Simulation summary

ordered Hf0.5Zr0.5O2 (Pc), titanium–carbon complex (Ti_Hf–C_O), polar orthorhombic phase, Hf and Zr in alternate (001) planes, charge -1, spin 1/2, on the O site with 2 Hf and 1 Zr at a mean 2.11 Å, about C1 symmetry, nucleus: Zr with 6 O at 2.03 to 2.32 Å and 1 C at 2.27 Å, 2.27 Å from the atom with the most spin; HSE (remark: hardly checked against measurements for such a metal; this charge is never the stable one; the isotropic part lacks core polarization); ⁹¹Zr anisotropic hyperfine coupling constant b (A∥ = a + 2b) -1.85 MHz
reaction Ti(N(CH3)2)3Cp(g) + 2 SiH2Cl2(g) → TiSi2(s) + CpH(g) + 3 CH3NCH2(g) + H2(g) + 4 HCl(g); optB88-vdW//rev-vdW-DF2 (remark: this method missed its lab check, putting depositions too far uphill); ZPE-uncorrected reaction energy (electronic energies only) 7.67 eV; thermodynamic driving force as ΔG of reaction at 200 °C, each gas at 1 bar 3.10 eV; thermodynamic driving force as ΔG of reaction at 300 °C, each gas at 1 bar 2.27 eV; thermodynamic driving force as ΔG of reaction at 400 °C, each gas at 1 bar 1.43 eV
bare Ge(100), with buckled dimers (p(2×2)), N atom (bonded to H and 2 C) of intact adsorbed pyrrole, coverage 0.78 per nm²; r2SCAN ΔSCF on r2SCAN+rVV10 geometries (remark: not checked against measurements); initial-state part of the N 1s shift (relative to N bonded to H and 2 C in gaseous pyrrole) 1.64 eV
monoclinic (P21/c) Hf0.25Zr0.75O2 with Ba on 6.25% of the cation sites and compensating vacancies on 3.12% of the O sites, stress-free, one quasi-random Zr23Hf7Ba2O62 cell; HSE06 on r2SCAN+rVV10 geometries (remark: not checked against measurements); theoretical band-gap energy (counting any defect levels) 5.31 eV
indium zinc oxide (amorphous, 1 In per 2 Zn), 11 non-hydroxyl O atoms (those within 4 Å of the defect) at interstitial H (charge -1; as a hydroxyl; nearest metals Zn at 2.4 Å, Zn at 2.5 Å, Zn at 2.5 Å, Zn at 2.5 Å and In at 3.1 Å); r²SCAN (remark: not checked against measurements; a learned potential made the glass; it may ionize in a larger cell; metals trap two of the electrons, and in HSE06 such forms are almost never as stable as charge +1; includes a lasting rearrangement of the glass; without the cell's charged background, about 0.2 eV higher per unit of positive charge); average defect-induced change in the initial-state O 1s binding energy of the same atoms 0.03 eV
bare Co(0001), surface Co atom (bonded to 9 Co, and to 2 C and Co of the adsorbate; 0.2 Å above the adsorbate-free surface's top heavy atom; one of 2 alike) beside intact adsorbed CoCp2, coverage 1.19 per nm²; r2SCAN on r2SCAN+rVV10 geometries (remark: partly dissociated, with a bond stretched by over 18%; at best metastable, as a reacted form is lower); initial-state Bader charge of Co (no core hole) 0.13 e; atoms-in-molecules (AIM) charge on Co with the core vacancy present and its charge counted 0.02 e; ground-state local spin moment of Co 1.77 Bohr magnetons; site-resolved Co spin moment after core-hole creation 0.47 Bohr magnetons
reaction ZrCl4(g) + 13/6 [AlI3]2(g) + 13/2 H2(g) → ZrAl3(s) + 4/3 AlCl3(g) + 13 HI(g); r2SCAN+rVV10//rev-vdW-DF2 (remark: this method missed its lab check, putting depositions too far uphill); ZPE-uncorrected reaction energy (electronic energies only) 14.27 eV; thermodynamic driving force as ΔG of reaction at 200 °C, each gas at 1 bar 10.54 eV; thermodynamic driving force as ΔG of reaction at 300 °C, each gas at 1 bar 9.85 eV; thermodynamic driving force as ΔG of reaction at 400 °C, each gas at 1 bar 9.19 eV
interstitial O atom near the interface of Al2SiO5 with GaN(0001), 3.1 Å into the amorphous Al2SiO5 from interface 2, the N face, (000-1), of GaN against Al2SiO5, bonded to 1 Al + 1 O at charge +1, bonded to 1 Al + 1 Si at charge -2; HISS (remark: one site in one model; a metastable level in HSE06; the defect moves or rebonds away from this site; the same calculation in HSE06 missed its lab check); thermodynamic charge transition level ε(0/-1) referenced to the GaN valence band maximum 2.42 eV